Relaxed structures from a DFT study of C on As's site at the As core of the 90° Shockley partial in AlAs (F-43m)

They can include metastable forms and reference structures, such as a clean host or a free molecule. Learned potentials proposed many of the starting structures, and made any amorphous part.

The defect in the dipole's cell (Al288As287C, charge -3), relaxed in r2SCAN:
576
Lattice="19.6482 -19.728 0.0167 22.0094 19.728 -0.0284 0 0 16.0645" pbc="T T T"
As 10.986 -10.289 0.011
Al 20.302 -9.457 0.004
As 20.346 -6.995 0.006
As 27.241 -7 0.009
Al 22.67 -6.162 0.004
Al 29.552 -6.198 0.044
Al 8.611 -6.132 0.009
As 8.518 -3.674 0.012
As 22.8 -3.705 0.008
Al 3.803 -2.868 0.002
Al 18.222 -2.877 0.003
Al 25.129 -2.865 -0.005
As 18.584 -0.433 -0.003
As 25.442 -0.417 -0.001
Al 1.094 0.407 0.004
Al 7.931 0.403 0.035
As 28.193 2.828 0.003
As 35.464 2.791 0.015
As 21.197 2.867 -0.001
Al 30.598 3.567 0.049
Al 23.533 3.699 -0.001
Al 16.688 3.759 -0.001
As 30.641 6.075 0.014
As 16.752 6.2 0.003
As 23.637 6.163 -0.002
Al 32.975 6.936 -0.015
Al 19.051 7.001 -0.002
Al 25.97 6.979 0.002
As 25.999 9.447 -0.006
As 19.064 9.451 -0.003
Al 14.441 10.29 0.04
Al 21.363 10.279 -0.011
Al 28.329 10.267 -0.002
As 21.317 12.737 -0.02
As 28.3 12.737 -0.016
Al 16.688 13.502 -0.014
Al 23.622 13.562 -0.021
Al 18.808 16.809 0.007
As 29.687 -3.762 0.067
As 36.194 -3.797 0.067
As 3.437 -0.419 0.066
As 14.39 12.733 0.109
Al 13.978 0.613 0.252
Al 32.054 -3.205 0.516
As 32.397 -0.708 0.686
Al 11.652 0.606 1.36
As 34.684 -0.716 1.76
Al 12.194 -6.07 1.949
As 12.262 -3.583 1.857
As 28.777 -0.475 1.948
As 10.968 2.933 1.919
As 16.978 -16.856 2.004
Al 19.284 -16.025 2.012
As 19.173 -13.564 2.011
As 26.078 -13.514 1.989
Al 14.467 -12.781 2.01
Al 21.483 -12.741 2.011
As 14.474 -10.292 2.008
As 21.455 -10.281 2.01
As 28.371 -10.245 1.996
Al 16.811 -9.459 2.014
Al 30.692 -9.454 2.006
Al 9.828 -9.415 2.023
Al 23.764 -9.447 2.012
As 16.859 -6.987 2.02
As 23.795 -6.993 2.013
As 30.729 -7.023 2.012
As 9.843 -6.916 2.016
Al 19.2 -6.167 2.017
Al 26.109 -6.178 2.009
As 5.028 -3.674 2.018
As 19.337 -3.704 2.026
As 26.204 -3.724 2.009
Al 34.766 -3.212 2.041
Al 21.683 -2.868 2.016
Al 28.525 -2.946 2.016
Al 14.709 -2.823 1.987
As 21.984 -0.415 2.023
Al 4.644 0.423 2.049
Al 17.549 0.403 2.037
Al 24.327 0.425 1.995
Al 39.344 0.416 1.972
As 4.231 2.872 1.994
As 17.767 2.864 2.008
As 24.678 2.877 2.014
Al 34.173 3.56 1.998
Al 20.073 3.697 2.012
Al 27.053 3.673 2.012
Al 6.493 3.764 1.96
Al 13.235 3.799 1.97
As 27.134 6.149 2.014
As 34.14 6.068 1.991
As 13.294 6.234 2.002
As 20.179 6.157 2.007
Al 29.487 6.939 2.026
Al 8.728 7.04 1.956
Al 15.601 7 2.008
Al 22.49 6.992 2.006
As 15.608 9.44 2.016
As 29.515 9.435 2.007
As 22.521 9.456 2
Al 17.904 10.258 2.006
Al 24.838 10.284 2
As 17.858 12.701 2
As 24.809 12.75 1.991
Al 20.142 13.536 1.992
Al 27.129 13.588 1.994
As 20.033 15.99 1.976
Al 22.313 16.838 1.976
As 22.012 19.295 1.986
Al 32.933 -5.888 2.101
Al 7.354 -2.795 2.054
As 15.272 -0.426 2.066
As 31.746 2.754 2.102
C 32.914 -3.899 2.164
As 7.025 -0.345 2.175
Al 31.045 0.366 2.398
As 11.795 -0.391 3.677
Al 31.939 -3.276 3.803
Al 35.719 0.374 3.807
Al 11.204 -2.764 3.927
As 38.118 -0.431 3.899
Al 27.733 0.382 3.941
Al 9.865 3.791 3.948
Al 18.816 16.836 3.935
As 20.444 -16.857 4.019
Al 22.742 -16.027 4.024
As 15.673 -13.581 4.013
As 22.633 -13.57 4.019
Al 17.998 -12.752 4.017
Al 24.931 -12.739 4.013
As 10.99 -10.285 4.026
As 17.981 -10.287 4.018
As 24.894 -10.29 4.015
Al 20.304 -9.46 4.019
Al 27.201 -9.486 4.005
Al 13.315 -9.413 4.009
As 27.197 -7.053 4.014
As 20.35 -6.999 4.021
As 13.34 -6.919 3.991
Al 29.516 -6.328 3.992
Al 22.671 -6.164 4.02
Al 15.702 -6.131 4.027
Al 8.685 -6.014 4.027
As 29.598 -3.921 3.964
As 36.216 -3.785 3.968
As 15.807 -3.663 4.04
As 22.803 -3.706 4.023
As 8.714 -3.496 4.035
Al 3.788 -2.879 4.019
Al 18.195 -2.859 4.033
Al 25.13 -2.881 4.017
As 3.453 -0.424 4.015
As 25.407 -0.425 4.014
Al 1.132 0.415 3.998
Al 14.094 0.39 4.042
As 28.207 2.827 4.038
As 35.444 2.831 3.976
As 14.322 2.863 3.966
As 21.202 2.872 4.024
As 7.564 3.014 3.995
Al 16.622 3.685 4.007
Al 23.534 3.709 4.019
Al 37.779 3.677 3.971
As 16.72 6.143 4.011
As 9.86 6.236 3.958
As 23.645 6.175 4.016
Al 32.985 6.944 4.005
Al 12.158 7.03 4.004
Al 19.026 6.967 4.013
Al 25.978 6.998 4.016
As 19.053 9.421 4.008
As 12.151 9.462 4.012
As 26.021 9.473 4.009
Al 14.448 10.272 4.001
Al 21.353 10.262 4.009
Al 28.355 10.312 4.007
As 14.409 12.708 3.99
As 21.315 12.72 3.998
As 28.36 12.803 3.998
Al 16.698 13.501 4.016
Al 23.616 13.551 3.997
As 23.495 16.009 3.985
As 18.564 -0.415 4.096
Al 20.902 0.417 4.057
Al 30.623 3.597 4.107
As 30.644 6.094 4.058
Al 8.045 0.613 4.27
As 31.274 -0.759 4.629
Al 10.366 0.604 5.382
As 28.993 -0.634 5.78
As 34.867 -0.506 5.862
Al 39.29 0.404 5.921
As 10.977 2.938 5.936
As 16.952 -16.864 6.012
Al 19.269 -16.037 6.024
As 19.165 -13.573 6.028
As 26.064 -13.525 6.037
Al 14.506 -12.742 6.023
Al 21.478 -12.748 6.028
As 14.492 -10.264 6.014
As 21.451 -10.287 6.028
As 28.343 -10.274 6.018
Al 23.761 -9.454 6.021
Al 30.654 -9.486 6.039
Al 9.83 -9.412 6.034
Al 16.827 -9.449 6.025
As 30.652 -7.058 6.037
As 16.875 -6.984 6.022
As 23.793 -7.001 6.027
As 9.842 -6.916 6.033
Al 19.214 -6.165 6.03
Al 26.111 -6.204 6.025
Al 12.192 -6.068 6.02
As 32.894 -3.863 6.011
As 26.231 -3.756 6.011
As 5.004 -3.707 6.02
As 19.355 -3.706 6.03
As 12.252 -3.578 6.023
Al 28.569 -3.046 5.969
Al 35.124 -2.983 5.992
Al 21.702 -2.87 6.037
Al 7.318 -2.814 6.027
As 22.043 -0.421 6.046
Al 24.37 0.429 6.036
As 4.216 2.872 6.024
As 17.741 2.864 6.026
As 24.679 2.883 6.031
Al 13.265 3.733 5.981
Al 20.06 3.689 6.028
Al 27.041 3.689 6.023
Al 34.264 3.66 6.02
Al 6.487 3.755 6.03
As 34.193 6.139 6.009
As 13.287 6.185 6
As 20.17 6.152 6.025
As 27.132 6.16 6.027
Al 8.718 7.013 5.98
Al 15.588 6.988 6.011
Al 22.485 6.984 6.025
Al 29.477 6.975 6.042
As 15.597 9.434 6.006
As 22.516 9.447 6.019
As 29.51 9.459 6.022
Al 17.902 10.237 6.013
Al 24.834 10.271 6.018
As 17.873 12.68 6.004
As 24.798 12.735 6.007
Al 20.146 13.551 5.997
Al 27.118 13.564 6.003
As 20.005 16.012 5.957
Al 22.298 16.847 5.979
As 22.003 19.309 5.965
Al 32.967 -6.29 6.055
Al 14.67 -2.799 6.068
As 6.75 -0.413 6.103
Al 4.475 0.409 6.064
Al 17.379 0.416 6.091
As 31.938 2.791 6.109
As 14.991 -0.351 6.193
Al 32.615 0.383 6.304
As 10.222 -0.408 7.682
Al 35.963 0.374 7.841
Al 10.836 -2.789 7.936
Al 28.002 0.384 7.949
As 20.424 -16.861 8.038
Al 22.723 -16.029 8.042
As 15.678 -13.571 8.035
As 22.63 -13.566 8.039
Al 18.002 -12.745 8.039
Al 24.92 -12.7 8.031
As 10.992 -10.277 8.045
As 17.984 -10.277 8.037
As 24.901 -10.252 8.034
Al 20.309 -9.452 8.038
Al 13.327 -9.439 8.028
Al 27.214 -9.449 8.026
As 13.373 -6.961 8.007
As 20.357 -6.989 8.041
As 27.241 -7.001 8.038
Al 15.726 -6.153 8.034
Al 22.684 -6.158 8.04
Al 29.559 -6.216 8.048
Al 8.61 -6.133 8.046
As 29.62 -3.761 8.048
As 36.277 -3.812 7.995
As 8.515 -3.674 8.048
As 15.865 -3.695 8.033
As 22.84 -3.697 8.038
Al 3.796 -2.87 8.035
Al 18.233 -2.872 8.046
Al 25.185 -2.871 8.028
As 18.597 -0.427 8.041
As 25.596 -0.423 7.97
As 38.275 -0.444 7.965
Al 1.085 0.406 8.044
Al 20.929 0.414 8.044
As 28.252 2.842 8
As 35.467 2.815 8.016
As 7.626 2.876 8.011
As 21.2 2.87 8.039
As 14.4 3.015 8.017
Al 23.536 3.7 8.042
Al 37.783 3.686 8.008
Al 9.881 3.769 7.952
Al 16.683 3.767 8.032
As 30.653 6.109 8.038
As 9.851 6.211 7.984
As 16.745 6.21 8.029
As 23.638 6.164 8.037
Al 12.157 6.993 8.012
Al 19.046 7.004 8.032
Al 25.973 6.974 8.041
Al 32.991 6.953 8.023
As 12.149 9.429 8.024
As 26 9.443 8.031
As 19.059 9.453 8.031
Al 14.461 10.204 8.032
Al 21.359 10.284 8.023
Al 28.329 10.268 8.036
As 21.314 12.743 8.014
As 28.298 12.738 8.021
Al 16.719 13.475 8.009
Al 23.62 13.565 8.013
As 23.492 16.024 7.997
Al 18.872 16.818 7.988
Al 31.946 -3.046 8.12
As 3.429 -0.421 8.101
Al 7.929 0.4 8.071
Al 30.647 3.618 8.077
As 14.44 12.632 8.05
Al 13.975 0.616 8.287
As 32.487 -0.64 8.544
Al 11.65 0.606 9.394
As 34.782 -0.641 9.708
As 12.262 -3.582 9.89
As 16.96 -16.862 10.041
Al 19.27 -16.03 10.048
As 19.169 -13.568 10.046
As 26.064 -13.525 10.024
Al 14.471 -12.782 10.047
Al 21.481 -12.74 10.046
As 14.48 -10.291 10.042
As 21.459 -10.279 10.045
As 28.336 -10.272 10.033
Al 16.816 -9.457 10.048
Al 30.648 -9.502 10.049
Al 23.769 -9.44 10.047
As 23.813 -6.985 10.048
Al 26.13 -6.163 10.049
Al 12.195 -6.069 9.983
Al 35.133 -3.067 10.015
Al 14.709 -2.82 10.02
As 28.875 -0.454 10.042
As 22.076 -0.414 10.043
Al 24.46 0.403 10.023
Al 39.288 0.405 10.02
As 4.223 2.867 10.029
As 10.966 2.931 9.954
As 17.763 2.875 10.041
As 24.71 2.864 10.035
Al 34.171 3.55 10.032
Al 20.072 3.703 10.047
Al 6.485 3.755 9.995
Al 13.232 3.798 10.004
As 27.15 6.126 10.039
As 34.149 6.063 10.021
As 13.292 6.232 10.037
As 20.174 6.163 10.042
Al 8.712 7.019 9.992
Al 15.601 6.995 10.045
Al 22.487 6.995 10.042
As 29.518 9.431 10.042
As 22.516 9.46 10.035
Al 17.9 10.256 10.041
Al 24.835 10.284 10.035
As 17.858 12.705 10.039
As 24.803 12.751 10.026
Al 20.143 13.549 10.026
Al 27.125 13.587 10.03
As 20.017 16.004 10.014
Al 22.302 16.842 10.011
As 21.975 19.298 10.016
Al 9.831 -9.417 10.061
As 30.636 -7.075 10.063
As 16.869 -6.984 10.054
As 9.844 -6.918 10.05
Al 32.95 -6.348 10.094
Al 19.213 -6.162 10.052
As 5.018 -3.675 10.054
As 19.367 -3.698 10.059
As 26.253 -3.707 10.053
Al 21.725 -2.864 10.053
Al 28.58 -2.907 10.077
Al 7.347 -2.797 10.089
As 15.272 -0.423 10.098
Al 4.634 0.418 10.085
Al 17.547 0.411 10.07
As 31.753 2.779 10.11
Al 27.087 3.643 10.051
Al 29.497 6.934 10.068
As 15.605 9.433 10.055
As 32.905 -3.951 10.158
As 7.018 -0.347 10.21
Al 31.171 0.358 10.318
As 11.794 -0.392 11.709
Al 35.563 0.307 11.92
As 15.661 -13.604 12.049
Al 24.932 -12.729 12.048
Al 27.208 -9.454 12.047
Al 13.315 -9.418 12.042
As 13.342 -6.922 12.023
Al 11.202 -2.765 11.959
As 3.434 -0.425 12.048
As 38.056 -0.429 11.954
Al 1.106 0.411 12.032
As 35.403 2.788 12.023
As 14.322 2.864 11.998
As 21.213 2.869 12.047
As 7.563 3.012 12.028
Al 37.741 3.644 12.014
Al 16.62 3.694 12.043
Al 23.551 3.696 12.044
Al 9.863 3.788 11.982
As 9.857 6.232 11.992
As 23.651 6.166 12.041
Al 32.99 6.926 12.044
Al 12.154 7.026 12.04
Al 19.022 6.973 12.049
Al 25.986 6.986 12.041
As 19.046 9.429 12.048
As 12.148 9.457 12.049
As 26.023 9.464 12.036
Al 21.347 10.269 12.043
Al 28.356 10.307 12.041
As 21.304 12.728 12.036
As 28.359 12.799 12.03
Al 23.608 13.555 12.032
As 23.476 16.013 12.027
Al 18.84 16.858 12.014
As 20.437 -16.858 12.053
Al 22.736 -16.025 12.057
As 22.633 -13.565 12.053
Al 17.986 -12.763 12.052
As 10.994 -10.298 12.061
As 17.981 -10.293 12.051
As 24.902 -10.275 12.051
Al 20.306 -9.461 12.053
As 20.362 -6.998 12.054
As 27.227 -7.012 12.059
Al 22.687 -6.156 12.057
Al 29.539 -6.224 12.078
Al 15.703 -6.131 12.057
Al 8.683 -6.017 12.06
As 29.582 -3.793 12.099
As 36.246 -3.768 12.079
As 15.813 -3.662 12.068
As 22.845 -3.7 12.061
As 8.711 -3.497 12.066
Al 3.774 -2.879 12.055
Al 18.203 -2.857 12.055
Al 25.187 -2.866 12.084
As 32.3 -0.636 12.131
As 18.583 -0.413 12.112
As 25.523 -0.421 12.065
Al 14.092 0.391 12.072
Al 20.931 0.412 12.062
As 28.225 2.818 12.083
As 30.654 6.073 12.093
As 16.715 6.154 12.057
Al 14.461 10.225 12.075
As 14.433 12.65 12.105
Al 16.702 13.512 12.052
Al 31.866 -2.982 12.194
Al 27.909 0.343 12.176
Al 30.629 3.567 12.155
Al 8.045 0.612 12.302
Al 10.367 0.604 13.414
As 14.485 -10.282 14.046
Al 12.191 -6.071 14.05
As 5.003 -3.707 14.049
Al 24.368 0.416 14.048
Al 39.256 0.389 13.961
As 10.979 2.938 13.969
Al 13.266 3.733 14.015
As 13.289 6.185 14.035
Al 8.719 7.02 14.012
Al 22.488 6.98 14.048
As 22.517 9.444 14.046
Al 24.835 10.269 14.043
As 24.797 12.733 14.035
Al 20.136 13.557 14.041
Al 27.116 13.564 14.033
As 19.989 16.015 14.04
Al 22.283 16.849 14.033
As 21.983 19.31 14.006
As 16.94 -16.873 14.051
Al 19.256 -16.041 14.057
As 19.163 -13.575 14.061
As 26.066 -13.521 14.069
Al 14.487 -12.765 14.056
Al 21.477 -12.745 14.061
As 21.456 -10.282 14.062
As 28.345 -10.266 14.051
Al 16.819 -9.459 14.056
Al 30.652 -9.468 14.072
Al 9.83 -9.419 14.064
Al 23.768 -9.44 14.057
As 16.871 -6.992 14.052
As 23.813 -6.984 14.065
As 30.652 -7.04 14.089
As 9.842 -6.921 14.063
Al 19.21 -6.169 14.057
Al 26.132 -6.155 14.07
Al 32.957 -6.244 14.139
As 19.352 -3.71 14.054
As 26.289 -3.708 14.094
As 12.252 -3.58 14.052
Al 35.099 -2.951 14.107
Al 21.698 -2.873 14.056
Al 7.317 -2.813 14.057
Al 14.67 -2.8 14.094
Al 28.614 -2.821 14.126
As 29.149 -0.452 14.114
As 34.849 -0.493 14.08
As 6.749 -0.413 14.133
As 22.037 -0.425 14.06
Al 4.473 0.41 14.09
Al 17.383 0.414 14.107
As 4.217 2.873 14.053
As 17.744 2.862 14.053
As 24.684 2.875 14.058
Al 34.22 3.592 14.073
Al 20.064 3.686 14.05
Al 27.049 3.686 14.066
Al 6.488 3.758 14.06
As 20.172 6.15 14.053
As 34.178 6.091 14.051
As 27.132 6.159 14.057
Al 15.587 6.996 14.067
Al 29.481 6.958 14.076
As 15.593 9.444 14.095
As 29.512 9.448 14.054
Al 17.896 10.249 14.055
As 17.86 12.693 14.051
As 14.994 -0.353 14.219
As 31.893 2.712 14.17
As 32.869 -3.828 14.273
Al 32.408 0.24 14.348
As 10.223 -0.407 15.713
Al 27.811 0.358 15.939
As 13.368 -6.968 16.037
Al 10.838 -2.789 15.966
As 38.282 -0.452 16.036
Al 35.966 0.339 16.012
As 7.63 2.88 16.041
As 14.403 3.013 16.048
Al 37.772 3.68 16.045
Al 9.884 3.776 15.983
As 9.857 6.219 16.014
Al 12.162 7.004 16.042
As 12.157 9.44 16.049
As 23.503 16.021 16.03
As 20.429 -16.861 16.066
Al 22.726 -16.028 16.072
As 15.672 -13.577 16.068
As 22.633 -13.564 16.069
Al 17.996 -12.749 16.069
Al 24.923 -12.697 16.063
As 17.978 -10.282 16.069
As 24.905 -10.25 16.067
Al 13.32 -9.447 16.057
Al 27.218 -9.443 16.061
Al 15.72 -6.159 16.062
As 15.857 -3.7 16.06
Al 20.908 0.413 16.055
